a perfect crystal of fcc Cu, pulled normal to (22-1) at 0 K with the lateral lattice held and no shear, in its smallest cell, which allows no slip by RPBE (remark: not checked against measurements) -> ideal tensile strength (maximum normal stress) 17.5 GPa